Relaxed structures from a DFT study of a Se vacancy near the interface of amorphous Al2O3 on monolayer WSe2

They can include metastable forms and reference structures, such as a clean host or a free molecule. Learned potentials proposed many of the starting structures, and made any amorphous part.

A periodic cell (Al64H8O100Se31W16, charge -4), relaxed in r2SCAN+rVV10:
219
Lattice="13.1978 0 0 0 11.4296 0 0 0 19.3007" pbc="T T T"
Se 10.112 0.654 1.334
Se 6.782 0.61 1.539
Se 3.497 0.66 1.502
Se 6.69 6.322 1.533
Se 0.219 6.412 1.502
Se 1.843 9.105 1.536
Se 0.215 0.599 1.574
Se 8.455 3.513 1.551
Se 5.123 3.592 1.566
Se 11.706 3.552 1.623
Se 1.895 3.671 1.606
Se 10.069 6.425 1.604
Se 5.032 9.069 1.566
Se 11.741 9.25 1.556
Se 8.385 9.262 1.573
W 10.074 2.402 3.189
W 6.79 2.546 3.196
W 0.215 2.57 3.201
W 3.532 2.556 3.215
W 8.417 5.449 3.219
W 11.763 5.501 3.235
W 3.389 8.022 3.227
W 0.185 8.232 3.233
W 6.724 8.182 3.208
W 10.076 8.318 3.216
W 1.914 11.076 3.19
W 5.075 11.07 3.186
W 8.587 11.25 3.173
W 11.624 11.203 3.188
W 5.132 5.431 3.327
W 1.84 5.646 3.27
Se 0.227 0.634 4.809
Se 6.783 0.606 4.824
Se 11.725 3.511 4.836
Se 1.851 3.57 4.837
Se 5.064 9.154 4.844
Se 8.381 9.268 4.811
Se 3.505 0.647 4.882
Se 5.176 3.469 4.903
Se 8.458 3.497 4.85
Se 6.806 6.346 4.937
Se 10.072 6.415 4.871
Se 1.865 9.175 4.867
Se 11.733 9.273 4.868
Se 10.15 0.676 5.006
Se 3.507 6.29 5.033
Se 0.174 6.373 4.965
H 7.452 9.115 6.997
H 1.568 8.061 7.067
H 1.825 11.182 7.105
Al 10.623 0.488 7.389
H 9.621 6.226 7.366
O 12.34 0.638 7.8
O 7.057 9.589 7.754
O 9.822 10.315 7.758
O 1.598 10.649 7.879
O 1.469 2.21 7.976
O 9.573 5.487 7.982
O 1.472 7.724 7.982
O 4.365 7.567 8.105
O 9.279 1.175 8.232
O 6.991 6.128 8.189
O 7.172 3.432 8.339
O 12.292 9.079 8.308
O 4.399 1.985 8.434
O 11.839 3.39 8.409
O 12.137 6.138 8.407
Al 5.475 8.994 8.429
Al 8.197 10.993 8.41
O 6.839 0.679 8.506
Al 13.028 2.206 8.496
O 4.489 4.799 8.544
O 4.401 10.384 8.64
Al 5.478 3.364 8.687
Al 13.004 7.517 8.704
Al 13.11 10.662 8.696
Al 11.049 4.85 8.849
Al 8.072 4.968 8.835
Al 5.488 6.362 8.888
Al 5.216 0.498 9.035
Al 2.868 7.395 9.013
Al 2.718 2.052 9.091
Al 8.32 2.311 9.094
Al 10.746 9.598 9.062
Al 2.606 10.349 9.379
O 9.4 3.711 9.547
O 6.076 8.106 9.804
O 2.425 5.924 9.854
O 9.998 8.332 9.943
O 11.651 10.905 9.89
O 2.858 0.539 10.065
O 0.926 10.127 10.084
O 8.505 10.541 10.14
Al 3.721 4.677 10.201
O 3.055 8.72 10.212
O 0.065 1.775 10.282
O 2.579 3.252 10.432
O 5.393 3.446 10.536
O 0.223 7.501 10.485
O 7.908 1.808 10.726
O 7.724 5.059 10.699
O 10.747 5.537 10.687
O 5.051 5.987 10.657
O 5.252 0.679 10.784
Al 1.114 6.044 11.105
Al 8.688 9.01 11.125
Al 12.086 0.702 11.174
Al 9.34 4.419 11.24
O 0.172 4.515 11.269
Al 10.846 7.311 11.303
Al 0.106 9.288 11.42
Al 8.708 0.331 11.484
Al 1.008 2.862 11.497
Al 5.88 7.705 11.474
Al 6.305 1.86 11.597
Al 6.157 4.778 11.606
Al 3.666 0.649 11.7
O 10.388 0.944 11.723
O 11.631 8.861 11.884
O 9.208 7.492 11.971
Al 3.127 8.728 11.997
O 7.038 8.965 12.024
O 10.565 3.498 12.184
Al 11.83 4.763 12.178
O 12.801 10.879 12.331
O 3.761 10.395 12.43
O 2.136 6.231 12.473
O 9.214 10.118 12.526
O 7.212 0.443 12.613
O 2.034 1.005 12.607
O 6.562 6.405 12.647
O 4.511 7.841 12.626
O 1.458 8.905 12.581
O 12.707 1.896 12.712
O 6.732 3.329 12.678
O 11.784 6.497 12.688
O 4.449 1.924 12.834
O 4.638 4.815 13.034
O 1.926 3.483 13.054
Al 10.736 1.953 13.25
O 8.88 5.162 13.164
Al 8.225 6.786 13.153
Al 10.967 10.033 13.15
Al 0.478 0.552 13.525
Al 7.521 9.716 13.596
Al 2.764 5.141 13.699
O 8.874 2.244 13.784
O 12.353 4.327 13.829
Al 5.118 6.525 13.795
Al 2.891 1.996 13.923
Al 5.368 3.26 13.934
O 10.947 0.111 14.127
Al 8.214 3.854 14.089
Al 7.678 1.042 14.197
Al 4.089 10.419 14.164
Al 11.918 7.127 14.309
Al 1.316 9.022 14.322
Al 0.612 3.573 14.363
O 8.024 8.075 14.351
O 11.075 8.732 14.463
O 5.72 10.004 14.645
O 3.677 6.254 14.817
O 0.648 10.603 14.763
O 8.082 10.891 14.828
O 3.496 0.499 14.912
O 1.128 1.917 14.891
O 6.679 4.353 14.894
O 3.021 9.147 14.877
O 6.296 1.844 14.968
O 11.113 2.373 14.998
O 3.823 3.246 14.959
O 1.554 4.928 15.024
O 0.325 7.704 14.968
Al 11.355 4.102 15.322
O 5.949 7.024 15.441
O 11.179 5.968 15.454
Al 10.813 0.729 15.803
O 9.417 4.193 15.774
Al 7.673 7.698 16.082
O 12.926 3.677 16.227
Al 10.704 9.009 16.206
Al 4.506 6.486 16.331
O 9.06 1.259 16.375
Al 5.913 10.191 16.425
O 12.439 0.639 16.589
Al 6.72 4.747 16.598
Al 9.735 5.993 16.619
O 9.53 7.767 16.558
O 10.085 10.554 16.622
Al 0.36 10.664 16.594
Al 8.385 10.959 16.584
Al 3.384 0.557 16.689
Al 6.232 1.805 16.742
Al 0.544 1.975 16.732
Al 3.752 3.501 16.715
Al 1.025 4.845 16.699
Al 3.173 9.014 16.703
O 7.87 6.038 16.836
Al 0.345 7.871 16.813
O 7.321 9.259 16.841
O 12.305 9.131 16.934
Al 9.082 2.874 17.004
O 4.939 4.847 16.989
O 1.492 9.241 17.023
O 4.227 10.425 16.996
O 6.74 0.191 17.105
O 1.69 0.543 17.115
O 4.487 1.919 17.18
O 2.105 3.527 17.248
O 7.28 3.164 17.282
O 0.694 6.339 17.433
O 3.889 7.649 17.37
O 10.459 2.878 18.042
O 10.544 5.42 18.033
H 10.622 3.824 18.292
O 13.095 2.332 18.434
H 12.109 2.469 18.469
H 10.482 5.915 18.863
H 0.347 2.808 19.154

A periodic cell (Al64H8O100Se31W16, charge -4), relaxed in r2SCAN+rVV10:
219
Lattice="13.1978 0 0 0 11.4296 0 0 0 19.3007" pbc="T T T"
Se 10.139 0.643 1.326
Se 3.509 0.649 1.501
Se 6.806 0.616 1.524
Se 8.463 3.51 1.535
Se 6.745 6.375 1.472
Se 5.133 9.099 1.514
Se 0.239 0.572 1.577
Se 11.714 3.534 1.631
Se 1.871 3.61 1.585
Se 5.1 3.634 1.584
Se 0.279 6.336 1.556
Se 10.109 6.414 1.603
Se 1.949 9.061 1.586
Se 11.801 9.218 1.567
Se 8.443 9.268 1.562
W 10.079 2.388 3.184
W 0.219 2.537 3.213
W 3.475 2.55 3.209
W 6.798 2.55 3.174
W 8.427 5.456 3.198
W 5.118 5.612 3.245
W 3.624 8.018 3.229
W 0.244 8.178 3.243
W 6.774 8.207 3.198
W 10.114 8.306 3.214
W 1.944 11.063 3.197
W 5.112 11.068 3.173
W 11.646 11.187 3.187
W 8.61 11.251 3.165
W 1.842 5.449 3.342
W 11.773 5.473 3.253
Se 0.241 0.592 4.815
Se 6.801 0.624 4.813
Se 5.16 3.545 4.827
Se 8.452 3.499 4.828
Se 8.429 9.274 4.81
Se 3.533 0.64 4.877
Se 1.836 3.474 4.901
Se 11.719 3.484 4.85
Se 6.806 6.345 4.914
Se 10.077 6.404 4.869
Se 1.936 9.139 4.85
Se 5.134 9.18 4.861
Se 11.784 9.248 4.859
Se 10.167 0.665 5.001
Se 0.18 6.346 4.981
Se 3.479 6.286 5.037
H 7.469 9.082 7.031
H 1.569 8.08 7.063
H 1.82 11.147 7.079
Al 10.617 0.497 7.388
H 9.618 6.23 7.359
O 12.335 0.647 7.798
O 7.055 9.592 7.752
O 9.817 10.324 7.756
O 1.592 10.649 7.876
O 1.461 2.224 7.977
O 9.568 5.495 7.98
O 1.467 7.731 7.973
O 4.361 7.575 8.102
O 9.271 1.185 8.226
O 6.985 6.137 8.183
O 7.167 3.44 8.336
O 12.285 9.086 8.306
O 4.392 1.993 8.429
O 11.83 3.396 8.411
O 12.132 6.144 8.406
Al 5.471 9.001 8.43
Al 8.19 11.001 8.406
O 6.828 0.68 8.498
Al 13.021 2.214 8.497
O 4.483 4.805 8.541
O 4.395 10.39 8.636
Al 5.472 3.37 8.683
Al 13.001 7.524 8.698
Al 13.104 10.668 8.692
Al 11.043 4.858 8.849
Al 8.065 4.978 8.832
Al 5.481 6.368 8.884
Al 5.207 0.505 9.031
Al 2.861 7.403 9.007
Al 2.712 2.059 9.089
Al 8.318 2.323 9.092
Al 10.74 9.606 9.061
Al 2.6 10.355 9.374
O 9.394 3.721 9.547
O 2.419 5.931 9.85
O 6.071 8.111 9.802
O 9.989 8.339 9.939
O 11.645 10.912 9.887
O 2.853 0.546 10.061
O 0.92 10.138 10.081
O 8.499 10.549 10.136
Al 3.715 4.684 10.198
O 3.049 8.726 10.208
O 0.059 1.782 10.281
O 2.574 3.259 10.431
O 5.388 3.452 10.532
O 0.22 7.51 10.48
O 7.901 1.814 10.72
O 7.717 5.068 10.695
O 10.74 5.545 10.684
O 5.044 5.993 10.654
O 5.245 0.687 10.78
Al 1.108 6.051 11.1
Al 8.681 9.018 11.121
Al 12.079 0.71 11.171
Al 9.332 4.43 11.24
O 0.166 4.522 11.266
Al 10.839 7.318 11.3
Al 0.1 9.294 11.415
Al 8.701 0.339 11.481
Al 1.002 2.868 11.495
Al 5.873 7.711 11.472
Al 6.298 1.868 11.592
Al 6.15 4.785 11.602
Al 3.659 0.657 11.697
O 10.381 0.953 11.719
O 11.624 8.867 11.878
O 9.2 7.499 11.968
Al 3.12 8.735 11.992
O 7.031 8.973 12.021
O 10.558 3.506 12.182
Al 11.824 4.77 12.176
O 12.792 10.885 12.329
O 3.752 10.403 12.427
O 2.128 6.237 12.47
O 9.208 10.125 12.522
O 7.205 0.451 12.609
O 2.025 1.014 12.603
O 6.554 6.412 12.644
O 4.503 7.848 12.622
O 1.451 8.912 12.577
O 12.698 1.902 12.71
O 6.724 3.337 12.674
O 11.777 6.505 12.685
O 4.44 1.932 12.832
O 4.63 4.823 13.032
O 1.918 3.491 13.054
Al 8.217 6.794 13.15
Al 10.96 10.041 13.145
Al 10.728 1.96 13.246
O 8.872 5.169 13.159
Al 0.47 0.559 13.522
Al 7.513 9.723 13.593
Al 2.756 5.149 13.697
O 8.867 2.252 13.78
O 12.347 4.335 13.827
Al 5.11 6.532 13.792
Al 2.883 2.003 13.92
Al 5.361 3.267 13.931
O 10.938 0.118 14.122
Al 8.209 3.862 14.088
Al 7.671 1.05 14.193
Al 4.08 10.426 14.161
Al 11.911 7.134 14.305
O 8.016 8.083 14.348
Al 1.309 9.028 14.318
Al 0.605 3.581 14.363
O 11.068 8.739 14.458
O 5.711 10.011 14.643
O 3.669 6.262 14.814
O 0.64 10.609 14.759
O 8.074 10.898 14.824
O 3.487 0.506 14.908
O 1.119 1.924 14.889
O 6.672 4.36 14.89
O 3.013 9.154 14.876
O 6.288 1.851 14.964
O 11.105 2.38 14.995
O 3.815 3.253 14.957
O 1.547 4.936 15.024
O 0.317 7.711 14.965
Al 11.348 4.108 15.32
O 11.17 5.975 15.45
O 5.941 7.032 15.437
Al 10.803 0.734 15.797
O 9.409 4.198 15.769
Al 7.664 7.705 16.079
O 12.919 3.683 16.227
Al 10.695 9.016 16.201
Al 4.498 6.494 16.328
O 9.049 1.266 16.37
Al 5.903 10.197 16.423
O 12.428 0.641 16.581
Al 6.712 4.754 16.594
Al 9.726 6 16.614
O 9.522 7.774 16.554
O 10.076 10.561 16.618
Al 0.351 10.669 16.589
Al 8.375 10.965 16.58
Al 3.375 0.565 16.686
Al 6.223 1.812 16.738
Al 0.53 1.978 16.727
Al 3.744 3.51 16.713
Al 1.017 4.853 16.7
Al 3.164 9.021 16.703
O 7.862 6.045 16.83
Al 0.336 7.878 16.809
O 7.313 9.267 16.837
O 12.296 9.138 16.929
Al 9.073 2.88 17.001
O 4.933 4.855 16.985
O 1.483 9.248 17.022
O 4.217 10.433 16.994
O 6.731 0.198 17.101
O 1.68 0.549 17.11
O 4.478 1.926 17.177
O 7.272 3.171 17.278
O 2.1 3.54 17.252
O 0.68 6.347 17.433
O 3.881 7.656 17.367
O 10.452 2.88 18.037
O 10.532 5.421 18.027
H 10.616 3.826 18.288
O 13.078 2.321 18.429
H 12.091 2.462 18.46
H 10.479 5.915 18.858
H 0.328 2.797 19.15

A periodic cell (Al64H8O100Se31W16, charge -3, net moment 1 μB), relaxed in r2SCAN+rVV10:
219
Lattice="13.1978 0 0 0 11.4296 0 0 0 19.3007" pbc="T T T"
Se 5.577 3.758 1.548
Se 2.322 9.353 1.506
Se 0.69 0.835 1.615
Se 7.218 0.847 1.568
Se 3.932 0.868 1.606
Se 10.555 0.863 1.638
Se 8.886 3.72 1.622
Se 2.385 3.804 1.595
Se 12.225 3.783 1.639
Se 7.13 6.508 1.635
Se 0.761 6.607 1.644
Se 5.473 9.312 1.637
Se 8.867 9.418 1.557
Se 12.212 9.43 1.602
Se 10.558 6.604 1.662
W 2.54 5.72 3.249
W 7.227 8.447 3.237
W 5.577 11.313 3.241
W 8.845 11.3 3.242
W 7.217 2.749 3.262
W 0.684 2.781 3.263
W 4.021 2.813 3.275
W 10.575 2.81 3.276
W 8.883 5.617 3.279
W 12.218 5.644 3.301
W 3.766 8.365 3.323
W 10.518 8.513 3.267
W 0.724 8.558 3.279
W 2.3 11.248 3.253
W 12.233 11.318 3.271
W 5.495 5.517 3.35
Se 7.212 0.83 4.912
Se 10.529 0.842 4.886
Se 0.696 0.871 4.905
Se 3.94 0.853 4.897
Se 8.885 3.713 4.929
Se 12.248 3.736 4.945
Se 2.33 3.771 4.906
Se 0.742 6.578 4.892
Se 7.222 6.559 4.92
Se 10.546 6.602 4.934
Se 5.527 9.38 4.875
Se 8.838 9.405 4.904
Se 12.198 9.429 4.942
Se 5.634 3.68 5.013
Se 2.326 9.437 5.011
Se 4.005 6.566 5.071
H 1.369 7.498 7.006
H 1.662 11.132 7.079
Al 10.518 0.461 7.346
H 9.527 6.237 7.353
H 7.477 8.626 7.543
O 12.231 0.606 7.741
O 9.725 10.302 7.719
O 6.989 9.427 7.796
O 9.455 5.483 7.947
O 1.446 10.636 7.88
O 1.35 2.223 7.953
O 1.324 7.654 7.974
O 9.126 1.166 8.092
O 4.228 7.518 8.111
O 6.86 6.12 8.155
O 11.689 3.332 8.341
O 7.08 3.398 8.307
O 12.143 9.038 8.327
O 6.655 0.519 8.39
O 4.277 1.942 8.404
O 12.033 6.081 8.354
Al 5.338 8.945 8.446
Al 8.065 10.931 8.352
Al 12.908 2.177 8.469
O 4.381 4.735 8.527
O 4.247 10.319 8.612
Al 5.379 3.303 8.662
Al 12.861 7.475 8.71
Al 12.969 10.624 8.68
Al 10.933 4.81 8.811
Al 7.949 4.962 8.798
Al 5.352 6.31 8.877
Al 5.062 0.433 8.995
Al 8.286 2.325 9.043
Al 2.724 7.351 9.008
Al 2.596 2.016 9.067
Al 10.602 9.588 9.071
Al 2.46 10.304 9.359
O 9.32 3.712 9.509
O 2.302 5.871 9.846
O 5.936 8.037 9.807
O 9.856 8.289 9.911
O 11.511 10.914 9.852
O 2.733 0.497 10.034
O 0.784 10.084 10.069
O 8.428 10.506 10.089
Al 3.587 4.628 10.175
O 2.906 8.675 10.198
O 13.138 1.742 10.25
O 2.47 3.2 10.424
O 5.323 3.366 10.507
O 0.091 7.448 10.48
O 7.801 1.752 10.623
O 4.917 5.912 10.638
O 5.127 0.63 10.744
O 7.61 5.021 10.661
O 10.643 5.516 10.655
Al 0.99 5.993 11.097
Al 8.566 8.972 11.104
Al 11.962 0.678 11.158
Al 9.241 4.418 11.209
O 0.049 4.465 11.256
Al 10.723 7.273 11.287
Al 8.598 0.294 11.439
Al 13.18 9.241 11.409
Al 6.201 1.823 11.506
Al 0.885 2.807 11.489
Al 5.76 7.672 11.48
Al 6.03 4.739 11.566
Al 3.542 0.609 11.673
O 10.26 0.926 11.697
O 11.496 8.826 11.841
O 9.078 7.446 11.947
Al 2.999 8.684 11.982
O 6.916 8.937 12.005
O 10.44 3.469 12.153
Al 11.716 4.724 12.174
O 12.664 10.836 12.309
O 3.634 10.352 12.406
O 7.1 0.443 12.544
O 2.005 6.184 12.469
O 9.091 10.079 12.495
O 1.894 0.967 12.573
O 6.618 3.283 12.637
O 6.442 6.359 12.622
O 4.382 7.79 12.61
O 1.331 8.859 12.566
O 12.579 1.854 12.682
O 11.65 6.458 12.68
O 4.304 1.887 12.808
O 1.788 3.439 13.047
O 4.519 4.757 13.004
O 8.75 5.107 13.139
Al 8.107 6.738 13.14
Al 10.845 9.989 13.125
Al 10.61 1.923 13.232
Al 0.344 0.503 13.506
Al 7.405 9.652 13.589
Al 2.626 5.089 13.692
O 8.746 2.206 13.776
O 12.218 4.285 13.828
Al 4.992 6.464 13.775
Al 2.747 1.946 13.901
Al 5.207 3.197 13.896
Al 7.97 3.772 13.917
O 10.816 0.071 14.09
Al 7.539 0.996 14.144
Al 3.965 10.371 14.14
Al 11.803 7.076 14.305
O 7.912 8.026 14.337
Al 1.199 8.968 14.307
Al 0.475 3.525 14.36
O 10.958 8.684 14.436
O 5.601 9.96 14.617
O 0.523 10.547 14.738
O 3.556 6.19 14.8
O 7.957 10.86 14.787
O 3.361 0.45 14.882
O 6.16 1.795 14.923
O 0.984 1.861 14.872
O 3.678 3.198 14.938
O 6.542 4.299 14.853
O 2.904 9.095 14.857
O 10.993 2.325 14.982
O 1.421 4.877 15.024
O 0.213 7.649 14.953
Al 11.22 4.063 15.33
O 5.829 6.972 15.41
O 11.092 5.944 15.483
Al 10.683 0.669 15.765
O 9.392 4.168 15.885
Al 7.559 7.639 16.07
O 12.795 3.618 16.235
Al 10.579 8.943 16.182
Al 4.392 6.431 16.311
O 8.961 1.207 16.381
Al 5.788 10.142 16.399
Al 8.261 10.915 16.546
O 12.301 0.56 16.552
Al 6.606 4.686 16.56
O 9.409 7.704 16.556
O 9.955 10.489 16.582
Al 0.232 10.596 16.567
Al 3.25 0.507 16.659
Al 6.105 1.759 16.701
Al 0.388 1.903 16.713
Al 3.616 3.453 16.698
Al 0.893 4.792 16.699
Al 9.626 5.924 16.651
Al 3.052 8.961 16.685
O 7.739 5.982 16.819
Al 0.22 7.807 16.795
O 7.202 9.214 16.808
O 12.178 9.067 16.919
Al 8.981 2.822 17.014
O 4.822 4.788 16.963
O 1.368 9.179 17.003
O 4.101 10.379 16.97
O 6.617 0.146 17.072
O 1.555 0.487 17.094
O 4.359 1.868 17.149
O 7.165 3.106 17.248
O 1.973 3.478 17.257
O 3.778 7.598 17.349
O 0.545 6.28 17.443
O 10.357 5.369 18.12
O 10.294 2.799 18.155
O 12.847 2.178 18.41
H 11.844 2.335 18.357
H 10.446 3.75 18.397
H 10.518 5.966 18.861
H 0.005 2.821 19.042

A periodic cell (Al64H8O100Se31W16, charge -2), relaxed in r2SCAN+rVV10:
219
Lattice="13.1978 0 0 0 11.4296 0 0 0 19.3007" pbc="T T T"
Se 2.393 9.339 1.543
Se 0.794 0.834 1.606
Se 4.064 0.849 1.582
Se 7.342 0.827 1.577
Se 10.663 0.845 1.62
Se 8.997 3.697 1.636
Se 2.488 3.821 1.627
Se 5.686 3.759 1.618
Se 7.263 6.485 1.63
Se 0.834 6.599 1.605
Se 5.592 9.274 1.625
Se 8.976 9.39 1.585
Se 12.304 9.426 1.603
Se 12.32 3.752 1.659
Se 10.663 6.579 1.665
W 7.337 8.396 3.247
W 2.431 11.291 3.242
W 5.69 11.288 3.238
W 7.351 2.723 3.281
W 0.8 2.762 3.268
W 4.1 2.752 3.278
W 10.661 2.752 3.289
W 8.999 5.591 3.297
W 12.337 5.636 3.301
W 2.555 5.784 3.271
W 3.878 8.28 3.277
W 0.759 8.492 3.276
W 10.646 8.49 3.276
W 8.986 11.299 3.25
W 12.327 11.321 3.273
W 5.67 5.56 3.389
Se 4.068 0.82 4.912
Se 7.335 0.794 4.918
Se 10.641 0.827 4.929
Se 0.805 0.852 4.908
Se 12.344 3.704 4.937
Se 2.439 3.761 4.908
Se 0.817 6.555 4.927
Se 10.663 6.577 4.946
Se 5.62 9.342 4.855
Se 2.429 9.409 4.932
Se 8.952 9.389 4.902
Se 12.303 9.432 4.948
Se 5.728 3.65 4.989
Se 9.004 3.68 4.953
Se 7.369 6.544 4.963
Se 4.108 6.531 5.076
H 1.367 7.431 7.019
H 1.759 10.936 7.005
H 9.527 6.205 7.355
H 7.459 8.631 7.569
O 12.376 0.61 7.679
O 6.966 9.438 7.791
O 9.708 10.307 7.755
O 1.497 10.529 7.84
O 1.393 2.314 7.936
O 9.442 5.448 7.941
Al 10.639 0.447 7.957
O 1.306 7.598 7.982
O 4.209 7.533 8.131
O 9.114 1.165 8.228
O 6.848 6.135 8.152
O 7.049 3.415 8.324
O 6.647 0.549 8.379
O 4.272 1.953 8.41
Al 12.965 2.198 8.447
O 11.619 3.225 8.362
O 12.029 5.998 8.383
O 12.129 8.986 8.364
Al 8.042 10.937 8.358
O 4.364 4.758 8.54
Al 5.329 8.954 8.466
O 4.245 10.329 8.627
Al 13.01 10.578 8.581
Al 5.353 3.324 8.68
Al 12.853 7.402 8.724
Al 10.891 4.741 8.829
Al 7.928 4.974 8.811
Al 5.343 6.324 8.887
Al 5.061 0.446 8.997
Al 2.709 7.341 9.033
Al 10.561 9.489 9.05
Al 2.6 2.035 9.077
Al 8.215 2.333 9.098
Al 2.456 10.3 9.369
O 9.282 3.711 9.537
O 11.356 11.058 9.633
O 5.938 8.045 9.817
O 2.303 5.866 9.886
O 9.755 8.241 9.886
O 2.694 0.5 10.024
O 0.721 10.114 10.037
O 8.347 10.504 10.103
O 13.143 1.75 10.23
Al 3.594 4.623 10.207
O 2.865 8.685 10.209
O 2.463 3.199 10.446
O 5.266 3.402 10.526
O 0.101 7.443 10.479
O 5.087 0.643 10.744
O 7.729 1.77 10.673
O 7.578 5.036 10.671
O 10.605 5.51 10.663
O 4.911 5.942 10.653
Al 11.934 0.72 11.124
Al 0.982 5.987 11.122
Al 8.49 8.972 11.105
Al 9.199 4.425 11.239
O 0.031 4.465 11.257
Al 10.659 7.265 11.28
Al 8.536 0.293 11.45
Al 13.16 9.221 11.379
Al 0.88 2.807 11.494
Al 5.72 7.658 11.485
Al 6.132 1.826 11.561
Al 6.01 4.753 11.591
Al 3.502 0.617 11.668
O 10.223 0.921 11.659
O 11.438 8.859 11.725
O 9.04 7.463 11.968
Al 2.966 8.684 11.997
O 6.862 8.934 12.022
O 10.415 3.472 12.157
Al 11.692 4.731 12.167
O 12.613 10.842 12.24
O 3.591 10.362 12.405
O 1.969 6.212 12.506
O 9.045 10.089 12.485
O 7.04 0.43 12.571
O 1.854 0.994 12.555
O 6.41 6.361 12.648
O 4.349 7.795 12.623
O 1.289 8.875 12.555
O 12.535 1.852 12.65
O 6.581 3.3 12.659
O 11.632 6.481 12.658
O 4.286 1.893 12.806
O 4.478 4.773 13.019
O 1.763 3.456 13.057
O 8.72 5.113 13.14
Al 10.801 10.001 13.078
Al 10.572 1.92 13.214
Al 8.073 6.747 13.159
Al 0.295 0.505 13.476
Al 7.341 9.663 13.599
Al 2.6 5.105 13.713
O 8.711 2.204 13.761
O 12.195 4.3 13.823
Al 4.96 6.479 13.799
Al 2.714 1.96 13.899
Al 5.18 3.22 13.917
Al 7.958 3.782 13.955
O 10.788 0.077 14.057
Al 3.929 10.382 14.139
Al 7.504 1.002 14.159
Al 11.775 7.071 14.293
O 7.868 8.039 14.347
Al 1.159 8.97 14.299
Al 0.451 3.544 14.368
O 10.937 8.69 14.387
O 5.561 9.966 14.625
O 0.473 10.551 14.705
O 3.526 6.202 14.824
O 2.862 9.104 14.847
O 7.917 10.861 14.793
O 3.32 0.462 14.874
O 6.128 1.81 14.936
O 0.938 1.868 14.858
O 3.644 3.205 14.948
O 6.513 4.315 14.87
O 0.18 7.646 14.945
O 10.96 2.328 14.963
O 1.391 4.889 15.042
Al 11.185 4.063 15.316
O 5.794 6.987 15.436
O 11.048 5.942 15.465
Al 10.639 0.669 15.74
O 9.336 4.165 15.855
Al 7.522 7.65 16.079
Al 10.543 8.952 16.137
O 12.758 3.621 16.235
Al 4.358 6.442 16.337
O 8.92 1.212 16.365
Al 5.749 10.149 16.41
O 12.254 0.556 16.53
O 9.381 7.712 16.535
Al 0.186 10.596 16.54
Al 8.223 10.916 16.547
Al 6.573 4.697 16.577
Al 9.588 5.932 16.637
O 9.92 10.494 16.555
Al 3.208 0.519 16.65
Al 6.066 1.767 16.712
Al 0.331 1.895 16.693
Al 3.579 3.465 16.709
Al 0.854 4.799 16.713
Al 3.011 8.969 16.675
O 7.71 5.992 16.831
Al 0.178 7.811 16.784
O 7.167 9.225 16.822
O 12.136 9.073 16.888
Al 8.94 2.824 17.004
O 4.791 4.797 16.984
O 1.325 9.186 16.988
O 4.057 10.389 16.966
O 6.58 0.154 17.082
O 1.51 0.49 17.076
O 4.317 1.875 17.156
O 7.13 3.112 17.262
O 1.942 3.502 17.28
O 3.73 7.613 17.364
O 0.482 6.287 17.452
O 10.259 2.801 18.138
O 10.317 5.366 18.106
H 11.802 2.318 18.343
O 12.803 2.152 18.402
H 10.415 3.752 18.378
H 10.532 5.972 18.823
H 13.159 2.809 19.02
